Crystal  Space group  System  Functional  Remark  Result  experimental value
tetragonal Sr2PtPd3Ga4  P-4m2, No. 115  neutral palladium vacancy (V_Pd) (4-fold site), simulation box of 30 atoms  r2SCAN  -  average nearest-neighbor outward relaxation at the defect site -0.153 angstrom; largest atomic shift in the host crystal 0.181 angstrom  -
monoclinic Rb2ZrCl4Br2  C2/m, No. 12  substitutional yttrium on the zirconium site (Y_Zr), 1 of 4 replaced  MACE-MPA-0+D3(BJ) (machine-learned potential)  -  substitution energy E_sub -0.70 eV  -
Cd4FeOTe2Se2  C2  -  PBEsol  -  net spin moment 0.40 μ_B/atom  -
monoclinic Sc4BiS2  P2_1/m, No. 11  substitutional lead on the bismuth site (Pb_Bi), 1 of 4 replaced  PBEsol  -  mean density of states in a window of roughly ±0.4 eV centred on E_F 0.628 states/eV per atom  -
TaTi2Mo5  P42/mmc  -  rev-vdW-DF2  doubtful: it includes the strain energy of another functional's geometry  formation energy -0.11 eV/atom  -
In3Al2N5  R-3m  neutral N vacancy (site 1 of 3), 70-atom cell  PBEsol  -  calculated maximum bandgap in the neighbourhood of the Fermi energy 1.294 eV; calculated ε(lowest unoccupied) − ε(highest occupied) 0.000 eV  Al0.40In0.60N (alloy, P63mc): optical gap 2.3 eV (film, 298 K, apparent gap, high residual carrier concentration, optical transmittance)
TiV5Mn4  P4/mmm  (101) surface, 11.2 Å film  r2SCAN  -  electron work function 4.07 eV  -
tetragonal sodium chromate(VI)  I-42m, No. 121  -  DD-RSH-CAM  -  calculated maximum bandgap in the neighbourhood of the Fermi energy 7.840 eV; calculated ε(lowest unoccupied) − ε(highest occupied) 7.840 eV  -
hexagonal Ca2PdAl3(10-10) surface  P6_3/mmc, No. 194  film thickness 14.5 Å  vdW-DF3-opt2  doubtful  mean density of states in a window of roughly ±0.2 eV centred on E_F 0.436 states/eV per atom  -
orthorhombic TiRh2Al8  Immm, No. 71  neutral rhodium vacancy (V_Rh), supercell size: 33 atoms, reference: pure elements  r2SCAN+SOC  doubtful: it includes the strain energy of another functional's geometry  formation energy 3.75 eV  -
monoclinic Y5TeSe5(100) surface  C2/m, No. 12  film thickness 12.2 Å  TM  doubtful: it includes the strain energy of another functional's geometry  surface formation energy 1.37 J m-2  -
tetragonal Zr3TiN4(100) surface  I4/mmm, No. 139  film thickness 11.2 Å  r2SCAN+SOC  -  electron work function 2.24 eV  -
rhombohedral TiNb5C3  R3, No. 146  neutral carbon vacancy (V_C), supercell size: 36 atoms, reference: pure elements  SevenNet-0 (machine-learned potential)  -  formation energy 1.82 eV  -
tetragonal BaTi4O6  P4/mmm, No. 123  neutral titanium vacancy (V_Ti) (4-fold site), simulation box of 33 atoms  MGGAC  -  mean density of states in a window of roughly ±0.4 eV centred on E_F 0.345 states/eV per atom  -
orthorhombic In3NP2(100) surface  Imm2, No. 44  film thickness 7.9 Å  HSE06  -  IP 5.77 eV  -
orthorhombic Tl2HgSe2(010) surface  Pbam, No. 55  film thickness 17.1 Å  r2SCAN+rVV10  -  calculated VBM–CBM gap 0.72 eV  -